Na4MgAu in I422, neutral Au vacancy, 24-atom cell by PBEsol => DOS near E$_F$ (about ±0.4 eV) 0.411 states/eV per atom
C15 CaAl2 in Fd-3m, Zn substituting for Al, 1 in 16 by TPSS (remark: doubtful: it includes the strain energy of another functional's geometry) => energy of substitution 0.24 eV
D023 ZrAl$_3$, Ga dopant on an Al site ($\mathrm{Ga_{Al}}$) (site 2 of 3), 4.17% Ga by r2SCAN => DOS near E$_F$ (about ±0.4 eV) 0.243 states/eV per atom
LiAlTe2 in I-42d by HSE06@PBE => calculated VBM–CBM gap 2.98 eV